First-principles data

r²SCAN+rVV10 gives C12H9BrClN3O3 (Cc) a volume of 10.7 Å³ per atom.

r²SCAN+rVV10 gives C$_{12}$H$_{8}$FeN$_{4}$S$_{2}$ (C2/c) a volume of 11.3 Å³ per atom.

r²SCAN+U predicts that CuMg30MnO32 (P4/mmm) has a volume of 9.3 Å³ per atom.

r²SCAN+U predicts that Co$_{2}$Pt$_{2}$O$_{7}$ (Fd-3m) has a volume of 10.4 Å³ per atom.